Pd3Au12In in P4/mmm by MS1 => DOS near EF (about ±0.4 eV) 0.330 states/eV per atom
Co3Pd5Ni2 in P3m1 by SOGGA => DOS near EF (about ±0.4 eV) 1.252 states/eV per atom, spin polarisation of the electronic states near the Fermi level -58.37 %, largest local spin magnetic moment μ_spin 1.988 μB